DFT results

amorphous Ga-Zn oxide (Ga:Zn = 1:5), H atom (neighbours Zn at 1.71 Å (which has 4 O), Zn at 1.75 Å (3 O); nearest O at 2.42 and 2.52 Å) at interstitial H (charge 0; as H on metal; nearest metals Zn at 1.7 Å, Zn at 1.7 Å, Zn at 2.4 Å, Ga at 3.0 Å and Ga at 3.3 Å); HSE06 on r2SCAN geometries (remark: a learned potential made the glass; this form is never the stable one in HSE06); net s spin on the atom (in its PAW sphere): 0.181 electrons
tetragonal strontium titanium oxide, V$_{\mathrm{O}}$-V$_{\mathrm{Ti}}$ associate, charge -1, spin 1/2, on the O site with 4 Sr and 2 Ti at a mean 2.49 Å, about C1 symmetry, nucleus: Sr with 12 O at 2.64 to 3.02 Å, 3.02 Å from the atom with the most spin; PBEsol on HSE06 geometries (remark: this charge is never the stable one; some of the distortion may be the host's own; the isotropic part lacks core polarization); isotropic ⁸⁷Sr hyperfine coupling a: 0.76 MHz; axial ⁸⁷Sr hyperfine coupling b (A∥ = a + 2b): -0.17 MHz
monoclinic hafnium dioxide (space group P2$_{1}$/c, No. 14), point defect Au$_{\mathrm{i}}$, charge 0, spin 1/2, about C1 symmetry, nucleus: O with 3 Hf at 2.08 to 2.12 Å, 2.65 Å from the atom with the most spin; PBEsol on HSE06 geometries (remark: this charge is never the stable one); isotropic ¹⁷O hyperfine coupling a: -14.9 MHz; axial ¹⁷O hyperfine coupling b (A∥ = a + 2b): -4.58 MHz; quadrupole coupling eQVzz/h of ¹⁷O: 1.07 MHz; net spin on the atom (in its Voronoi cell): 0.036 electrons
Ir (iridium) (space group Fm$\bar{3}$m, No. 225), step edge parallel to [010] between (100) terraces, unreconstructed, one layer high, from the vicinal (301) surface with terraces 5.8 Å wide; DFT (PBEsol) (remark: the same calculation in r2SCAN+rVV10 missed its lab check); step formation energy per period: 562 meV; step formation energy per length: 146.4 meV/Å
SiO$_{2}$ (amorphous, free surface OH: 1.4 nm⁻²), etch step (*O)2SiF2 + H2O(g) → (*O)SiF2(OH) + *OH (H2O breaking the Si-O back bond; once the site has reacted with 1 HF), at the Si that starts bonded to F at 1.58, F at 1.58, O at 1.59 and O at 1.60 Å, whose 1.60 Å bond breaks, 1.45 nm² cell; HSE06-D3(BJ)//r2SCAN+rVV10 with a ωB97M-V cluster correction (remark: r2SCAN+rVV10 missed its lab check on barriers; one patch of a glass that a learned potential made; one site of one small amorphous model; the surface is metastable, as it has a lower form); activation barrier (from the adsorbed state): 1.14 eV; transition-state energy (relative to the separated reactants): 0.74 eV; reverse barrier: 0.82 eV; overall barrier (largest rise from any state to a later one): 1.14 eV
dissociative attachment of a free electron to GeCl$_{2}$(CO) (gas phase, products GeCl(CO)⁻ and Cl); ωB97M-V//ωB97X-D3(BJ) (remark: not checked against measurements); thermochemical threshold energy at 0 K: 2.39 eV
solid Ga2(C7H13N2)2(Me)4 (C7H13N2 has SMILES CC(C)[N-]C1=NCCC1), molecular crystal, space group P21/c, 2 formula units per primitive cell, hypothetical packing copied from the Al analogue; rev-vdW-DF2 (remark: this method missed its lab check on differences between like compounds; melting and decomposition are ignored; this method overstates metal-organics' vapor pressures, on average over tenfold; this functional's sublimation energies depend on the pseudopotentials); log10 of the vapor pressure in Pa (25 °C): -0.7; log10 of the vapor pressure in Pa (75 °C): 2.1; log10 of the vapor pressure in Pa (125 °C): 4.2; sublimation temperature at a vapor pressure of 1 Torr: 349 K
reaction Mo(CH2CHCH2)Cp(CO)2* → Mo(cyclo[CCHCHCHCH])(CH2CHCH2)(CO)2* + H* on Mo(110) precovered with 2.9 CH2CHCH2 per nm², 1.75 nm² cell; harmonic transition-state theory on rev-vdW-DF2 (remark: this method missed its lab check on clean surfaces' barriers; the layer rearranges into a higher form than its reference, and a lower one may exist; the search may have missed a lower arrangement of the layer; may be too fast, as any rise to the separated fragments isn't counted); log10 of the reaction probability per collision from the gas (300 °C, if the layer doesn't block it): 0.0
the reaction CH3OH* → CH3O* + H* on Ru(0001) precovered with 1.3 (EtCp) per nm², 1.59 nm² cell; RPBE//rev-vdW-DF2 (remark: any barrier to entering the layer is left out); energy of the transition state relative to the gas-phase reactant: 0.83 eV
Ta at the coincidence interface of Mo(110) with Ru(0001), substituting on the most open Mo site, one solute atom per 1.05 nm², matched at 15:16 surface cells, rotated by 24.7°, Ru strained by 3% and 0.9%; r2SCAN meta-GGA (remark: not checked against measurements; an idealized interface, with no sites tried inside the Ru); segregation energy from a substitutional site in bulk Mo (negative if bound): -0.01 eV
zinc-blende boron monoarsenide, point defect H$_{\mathrm{i}}$, neutral, 1 unpaired electron; HSE06 (partly with r2SCAN force constants) + T-matrix and Boltzmann transport (remark: the same calculation in r2SCAN missed its lab check; leaves out scattering by the defect's spin or reorientation; from a small supercell, whose images affect the defect strongly; rough, as an atom is too loosely held to be harmonic); threshold defect concentration (lowering the lattice thermal conductivity at 300 K by 10%): 6.6e+17 cm⁻³; threshold defect concentration (lowering the lattice thermal conductivity at 300 K by 50%): 7.4e+18 cm⁻³
gas-phase dissociation ZnMe2(thf) → ZnMe(thf) + CH3, thf: tetrahydrofuran; B2GP-PLYP-D3(BJ)//ωB97X-D3(BJ) (remark: not checked against measurements); bond dissociation energy at 0 K: 3.13 eV
amorphous oxide with a metal composition of In:Ga:Zn = 2:1:3, In atom (bonded to 6 O; 3.12 Å from the defect) at interstitial H (charge +1; as a hydroxyl; nearest metals In at 2.3 Å, Zn at 2.5 Å, In at 2.6 Å, Zn at 3.0 Å and In at 3.1 Å); HSE06 on r2SCAN geometries (remark: such values missed their lab check, which had only other elements; a learned potential made the glass); quadrupole coupling C_Q of ¹¹⁵In: -198 MHz
Ti-doped tetragonal HfO$_{2}$ (P42/nmc) with 18.8% of the cation sites substituted, stress-free, one quasi-random Hf26Ti6O64 cell; DFT (PBEsol) (remark: not checked against measurements; the tetragonal cell is distorted, and is tetragonal only on average); shortest edge of the pseudocubic cell: 5.016 Å; middle edge of the pseudocubic cell: 5.017 Å; longest edge of the pseudocubic cell: 5.214 Å
*CH$_{2}$NCHC(CH$_{2}$)O + *O → *CH$_{2}$C(O)CHNCH + *OH on Cu(111); rev-vdW-DF2; C-H distance in the transition state (breaking bond): 1.45 Å; H-O distance in the transition state (forming bond): 1.22 Å; magnitude of the transition state's imaginary frequency (rigid slab): 1428 cm-1; net Bader charge on the adsorbate in the transition state: -1.75 e; zero-point correction to the forward barrier: -0.17 eV
Si (elemental silicon), Au$_{\mathrm{Si}}$-O$_{\mathrm{i}}$ associate, charge 0, spin 1/2, about Cs symmetry; DD-PBE0 on HSE06 geometries; net spin on all the Au atoms: 0.16 electrons; net spin on all the O atoms: 0.00 electrons; net spin on all the Si atoms: 0.84 electrons
Ga(OH)$_{2}$(H$_{2}$O)-OGa(OH)$_{2}$(H$_{2}$O) + 2 HF reaction (aqueous, Ga-O cleavage, Ga$_{2}$O$_{3}$ cluster model), 3 further explicit waters, etchant at 1 mol/L, its parts already together, a path on which the metal first binds the new group; r2SCAN-D4/SMD//B3LYP-D4 (remark: this method missed its lab check; the metal has fewer neighbors than in many solids, so may react far more easily than its film; the metal may hold too few waters; ωB97M-V's barriers on metals are below measured ones; forms with a further bridge, which can be much lower, were left out); Gibbs energy barrier at 25 °C (largest rise from the reactants or any minimum reached first): 41.0 kJ/mol; log10 of the Eyring rate per bond in s⁻¹ (25 °C, 1 mol/L of preassociated etchant): 5.6
low-k organosilicate glass (SiCOH) with a 1:3 CH3:Si ratio (Si$_{30}$C$_{10}$O$_{55}$H$_{30}$ supercell), reaction Si-O + HCl → Si-Cl + H-O of one molecule with one Si-O bond, at one 1.62 Å bond picked as typical, with the attacked Si bonded to 4 O, and the leaving O to 2 Si at an angle of 137° to the bond, in the product; r2SCAN+rVV10 (remark: the glass is a bond-switching model); distance from the attacked Si to the leaving O: 3.44 Å; distance from the attacked Si to the molecule's Cl: 2.06 Å; distance from the molecule's Cl to the transferred H: 2.23 Å; distance from the leaving O to the transferred H: 0.96 Å
alpha-aluminium oxide, point defect Zn$_{\mathrm{i}}$, charge +2, no free-carrier scattering, 1e20 defects/cm³; r2SCAN + T-matrix and Boltzmann transport (remark: this method missed its lab check on dopants that give free carriers; the defect's scattering is probably a little low); mean phonon-defect scattering rate (2 THz): 1.5 ns⁻¹; mean phonon-defect scattering rate (3 THz): 8.9 ns⁻¹; mean phonon-defect scattering rate (4 THz): 89 ns⁻¹; mean phonon-defect scattering rate (6 THz): 170 ns⁻¹; mean phonon-defect scattering rate (8 THz): 190 ns⁻¹; mean phonon-defect scattering rate (12 THz): 190 ns⁻¹
Mg-substituted polar orthorhombic ZrO$_{2}$ with Mg on 3.12% of cation sites and 1.56% of the O sites vacant to compensate it, (001) film at 0% biaxial strain, one quasi-random Zr31MgO63 cell, uniform polarization reversal with oxygen crossing the cation planes, through Pbcm; DFT-LDA (remark: not checked against measurements); switching barrier: 128.8 meV per formula unit; energy of the reversed state relative to the start, with the dopants left in place: 0.0 meV per formula unit; spontaneous polarization (half the charge switched along c): 65.5 μC/cm²
Ni(dmap)2 adsorbed on Ni-terminated δ-Ni2Si(100) (axes b < a < c), dmap: 1-dimethylamino-2-propoxide; detailed balance with unit sticking on r2SCAN+rVV10//rev-vdW-DF2 (remark: the same calculation in rev-vdW-DF2 missed its lab check on binding energies); log10 of the desorption rate constant in s⁻¹ (200 °C): -13.1; log10 of the desorption rate constant in s⁻¹ (300 °C): -7.6; log10 of the desorption rate constant in s⁻¹ (400 °C): -3.7
aqueous equilibrium [VO2(H2O)4]⁺ + Cl⁻ + H⁺ ⇌ [VOCl(OH)(H2O)3]⁺ + H2O; r2SCAN-D4/SMD//B3LYP-D4 with no outer waters and a literature proton hydration energy (remark: not checked against measurements, and ωB97M-V/SMD's mean absolute error on binding constants is 8.1 log units); log10 of the equilibrium constant at 25 °C: 4.3
the gas-phase dissociative electron attachment e⁻ + Pd(allyl)(OH) → Pd(OH) + allyl⁻; ωB97M-V//ωB97X-D3(BJ) (remark: not checked against measurements; unsure, as CCSD(T) disagrees); thermochemical threshold energy at 0 K: 2.02 eV
the gas-phase ion-pair formation e⁻ + W(CO)2(NH3) → W(CO)2⁻ + NH3⁺ + e⁻; B2GP-PLYP-D3(BJ)//ωB97X-D3(BJ) (remark: not checked against measurements); thermochemical threshold energy at 0 K: 9.97 eV